Simulation summary

- SrPdRuGe2 in #119, same cell size and shape as SrNiRuGe2: r²SCAN mean distance to the closest neighbouring atom 2.598 Å, average distance from the Pd site to its 4 nearest neighbors 2.441 Å
- Y4Te3Se2S2 in #5: LDA (remark: doubtful) hole eff. mass (directional harmonic avg.) 0.553 mₑ
- PdNiF6 in #148: PBEsol volume 11.7 A^3/atom
- CdAlBiTe in R3m: r2SCAN+D3(BJ) (remark: doubtful: it includes the strain energy of another functional's geometry) E_form -0.24 eV/atom
- Ag2AuCu in #123: PBEsol (remark: without LO-TO splitting) highest optical phonon frequency at Γ 202 cm^-1
- ordered Cs0.5Rb0.5PbI3 in #31: MACE-MPA-0 (machine-learned potential) isotropic aggregate V_S 0.995 km/s, Debye characteristic temperature from elastic data 91.33 K
- Al2Se5 in I4/m, +1% uniaxial strain along [100]: SOGGA11-X calculated E_gap 3.88 eV
- Y2Si in #140: PBEsol (remark: without LO-TO splitting) highest optical phonon frequency at Γ 258 cm^-1